| crystal | case | theory | remark | reaction energy of the conversion [eV] |
|---|---|---|---|---|
| clean anatase TiO2(101) | reaction Ti* + 2 GaCl3(g) → [2 Ga in Ti's place, with 2 Cl adsorbed]* + TiCl4(g) at a top Ti atom (originally bonded to 5 O), lateral cell area of 1.55 nm² | rev-vdW-DF2//r2SCAN+rVV10 | not checked against measurements | -0.83 |
| bare rutile SnO2(110) | reaction Sn* + 2 B(CH3)3(g) → [2 B in Sn's place, with 2 CH3 adsorbed]* + Sn(CH3)4(g) at a top Sn atom (originally bonded to 5 O), 1.29 nm² cell | HSE06-D3(BJ)//r2SCAN+rVV10 | not checked against measurements; a state may be metastable; sensitive to the slab's thickness | -3.51 |